First-principles data

Calculations on CH2N/W(110) with rev-vdW-DF2 yield a shortest bond from adsorbate C to surface W of 2.25 Å, a shortest bond from adsorbate N to surface W of 2.06 Å, a C-H bond length within the adsorbate of 1.10 Å and a C-N bond length within the adsorbate of 1.40 Å.